DFT results

- Al₃Sc-on-Al₃Sc(111) thermal ALD (Al/Sc-terminated starting surface, ScCl₃ pulse then Al(CH₃)₃ pulse), doses: 10 Pa for 2 s then 100 Pa for 10 s, with 5 s purges: a mean-field microkinetic model on rev-vdW-DF2 (worse than guessing on published processes) (remark: this model missed its lab check; saturation is unsure, as dense layers rebuild the surface; no growth of Al3Sc, with solid C favoured; that may be false, as this functional puts deposition too far uphill; not yet steady; growth may be false, as a reactant would probably just condense) net Al deposition per ALD cycle at 100 °C 0.00 atoms/nm², net Sc deposition per ALD cycle at 100 °C 0.00 atoms/nm², net Al deposition per ALD cycle at 200 °C 0.00 atoms/nm², net Sc deposition per ALD cycle at 200 °C 0.00 atoms/nm², net Al deposition per ALD cycle at 300 °C 0.00 atoms/nm², net Sc deposition per ALD cycle at 300 °C 0.00 atoms/nm²
- Al₃Ti deposition by thermal ALD with successive exposures of aluminum-terminated Al₃Ti(110) to TiCl₄, Al(N(CH₃)₂)3 and H₂, doses: 10 Pa for 2 s then 100 Pa for 10 s then 100 Pa for 10 s, with 5 s purges: a mean-field microkinetic model on rev-vdW-DF2 (worse than guessing on published processes) (remark: this model missed its lab check; saturation is unsure, as dense layers rebuild the surface; no growth of Al3Ti, with solid TiC favoured; that may be false, as this functional puts deposition too far uphill; not yet steady) net Al deposition per ALD cycle at 100 °C -0.0073 atoms/nm², net Ti deposition per ALD cycle at 100 °C 0.031 atoms/nm²
- thermal ALD of RuAl on Al-terminated RuAl(100) from Ru(chd)(CO)3, then AlH3(N(CH3)3), doses: 10 Pa for 2 s then 100 Pa for 10 s, with 5 s purges, chd: 1,3-cyclohexadiene: a mean-field microkinetic model on RPBE//rev-vdW-DF2 (worse than guessing on published processes) (remark: this model missed its lab check; growth from the precursor alone may be false; the model has no sink for the precursor's carbon, so any that stays limits growth; some by-products' volatility is assumed; the cycles deposit an excess of the co-reactant's metal; the co-reactant alone keeps depositing its own metal) net Al deposition per ALD cycle at 200 °C 6.7 atoms/nm², net Ru deposition per ALD cycle at 200 °C 0.00 atoms/nm², net Al deposition per ALD cycle at 300 °C 1400 atoms/nm², net Ru deposition per ALD cycle at 300 °C 0.00 atoms/nm², net Al deposition per ALD cycle at 400 °C 51000 atoms/nm², net Ru deposition per ALD cycle at 400 °C 0.00 atoms/nm²
- thermal ALD of CuAl2 on Al-terminated θ-CuAl2(001) from Cu(hfac)(vtms), then Al(CH3)2Cl, then H2, doses: 10 Pa for 2 s then 100 Pa for 10 s then 100 Pa for 10 s, with 5 s purges, hfac: hexafluoroacetylacetonate, vtms: vinyltrimethylsilane, SiC5H12: a mean-field microkinetic model on r²SCAN+rVV10//rev-vdW-DF2 (worse than guessing on published processes) (remark: this model missed its lab check; the model has no sink for the precursor's carbon, so any that stays limits growth; saturation is unsure, as dense layers rebuild the surface; no growth of CuAl2, with solid C favoured; that may be false, as this functional puts deposition too far uphill) net Al deposition per ALD cycle at 200 °C 0.00 atoms/nm², net Cu deposition per ALD cycle at 200 °C 0.00 atoms/nm²
- Al₃Ta deposition by thermal ALD with successive exposures of aluminum-terminated Al₃Ta(110) to Ta(CH₃O)₅, Al(N(CH₃)₂)3 and H₂, doses: 10 Pa for 2 s then 100 Pa for 10 s then 100 Pa for 10 s, with 5 s purges: a mean-field microkinetic model on rev-vdW-DF2 (worse than guessing on published processes) (remark: this model missed its lab check; the model has no sink for the precursor's carbon, so any that stays limits growth; saturation is unsure, as dense layers rebuild the surface; by-products leave only because the model's crowding weakens their binding; growth, off the film's composition, with solid TaC favoured; the co-reactant alone keeps depositing its own metal; the cycles swing, perhaps falsely, and their mean is taken) net Al deposition per ALD cycle at 300 °C 0.00 atoms/nm², net Ta deposition per ALD cycle at 300 °C 0.25 atoms/nm²
- thermal ALD of RhAl on Al/Rh-terminated RhAl(110) from [RhCl(CO)2]2, then Al(C2H5)3, doses: 10 Pa for 2 s then 100 Pa for 10 s, with 5 s purges: a mean-field microkinetic model on rev-vdW-DF2 (worse than guessing on published processes) (remark: this model missed its lab check; growth from the precursor alone may be false; the model has no sink for the precursor's carbon, so any that stays limits growth; unlimited, CVD-like growth from an endless supply of gas, with solid C favoured) net Al deposition per ALD cycle at 400 °C 120 atoms/nm², net Rh deposition per ALD cycle at 400 °C 110 atoms/nm²
- CoAl-on-CoAl(110) thermal ALD (Al/Co-terminated starting surface, CoCl₂ pulse then AlH(CH₃)₂ pulse), doses: 10 Pa for 2 s then 100 Pa for 10 s, with 5 s purges: a mean-field microkinetic model on rev-vdW-DF2 (worse than guessing on published processes) (remark: this model missed its lab check; growth from the precursor alone may be false; the cycles deposit an excess of the co-reactant's metal, off the film's composition, with solid C favoured; the amount may depend on the film's assumed reach; the co-reactant alone keeps depositing its own metal) net Al deposition per ALD cycle at 300 °C 41 atoms/nm², net Co deposition per ALD cycle at 300 °C 4.7 atoms/nm²
- thermal ALD of TiAl on Al-terminated γ-TiAl(110) from Ti(N(CH3)2)3Cp, then AlCl3, then H2, doses: 10 Pa for 2 s then 100 Pa for 10 s then 100 Pa for 10 s, with 5 s purges: a mean-field microkinetic model on rev-vdW-DF2 (worse than guessing on published processes) (remark: this model missed its lab check; the model has no sink for the precursor's carbon, so any that stays limits growth; saturation is unsure, as dense layers rebuild the surface; no growth of TiAl, with solid TiC favoured; that may be false, as this functional puts deposition too far uphill) net Al deposition per ALD cycle at 100 °C 0.00 atoms/nm², net Ti deposition per ALD cycle at 100 °C 0.00 atoms/nm²